{"formula": "monoclinic Sr8Ag2In", "sg": "No. 12", "xc": "r²SCAN", "average net Bader charge per Sr atom [e]": 0.97, "average net Bader charge per Ag atom [e]": -2.47, "average net Bader charge per In atom [e]": -2.79}
{"formula": "orthorhombic Rb5SbS4Br2", "sg": "No. 38", "xc": "r2SCAN+rVV10", "average net Bader charge per Rb atom [e]": 0.83, "average net Bader charge per Sb atom [e]": 1.68, "average net Bader charge per S atom [e]": -1.04, "average net Bader charge per Br atom [e]": -0.84}
{"formula": "monoclinic AgCuV2O6", "sg": "No. 15", "xc": "r²SCAN", "average net Bader charge per Ag atom [e]": 0.80, "average net Bader charge per Cu atom [e]": 0.95, "average net Bader charge per V atom [e]": 2.24, "average net Bader charge per O atom [e]": -1.04}
{"formula": "trigonal CaTi(PO4)2", "sg": "No. 164", "xc": "r²SCAN", "average net Bader charge per Ca atom [e]": 1.70, "average net Bader charge per Ti atom [e]": 2.47, "average net Bader charge per P atom [e]": 3.90, "average net Bader charge per O atom [e]": -1.50}
{"formula": "orthorhombic Sr2SnGe2", "sg": "No. 65", "xc": "r²SCAN", "average net Bader charge per Sr atom [e]": 1.35, "average net Bader charge per Sn atom [e]": -0.90, "average net Bader charge per Ge atom [e]": -0.89}
{"formula": "rhombohedral Sc2Mg2Zn15", "sg": "No. 166", "xc": "r²SCAN", "average net Bader charge per Sc atom [e]": 1.50, "average net Bader charge per Mg atom [e]": 1.50, "average net Bader charge per Zn atom [e]": -0.40}
{"formula": "Ca2Rh4InSb3", "sg": "P-4m2", "xc": "r²SCAN", "average net Bader charge per Ca atom [e]": 1.45, "average net Bader charge per Rh atom [e]": -0.84, "average net Bader charge per In atom [e]": 0.44, "average net Bader charge per Sb atom [e]": 0.01}
{"formula": "orthorhombic LaCo6Zn6", "sg": "No. 71", "xc": "r²SCAN", "average net Bader charge per La atom [e]": 1.44, "average net Bader charge per Co atom [e]": -0.23, "average net Bader charge per Zn atom [e]": -0.01}
{"formula": "ZnIn2Cl4", "sg": "P21/m", "xc": "r2SCAN+rVV10", "average net Bader charge per Zn atom [e]": 1.15, "average net Bader charge per In atom [e]": 0.81, "average net Bader charge per Cl atom [e]": -0.69}
{"formula": "Fe3SnV2(PO4)6", "sg": "P1", "xc": "r2SCAN+U", "average net Bader charge per Fe atom [e]": 2.05, "average net Bader charge per Sn atom [e]": 2.75, "average net Bader charge per V atom [e]": 1.87, "average net Bader charge per P atom [e]": 3.91, "average net Bader charge per O atom [e]": -1.50}
{"formula": "tetragonal Y6MgIn", "sg": "No. 123", "xc": "r²SCAN", "average net Bader charge per Y atom [e]": 0.56, "average net Bader charge per Mg atom [e]": -1.01, "average net Bader charge per In atom [e]": -2.33}
{"formula": "Rh4IrPt3", "sg": "C2/m", "xc": "r²SCAN", "average net Bader charge per Rh atom [e]": 0.17, "average net Bader charge per Ir atom [e]": -0.01, "average net Bader charge per Pt atom [e]": -0.22}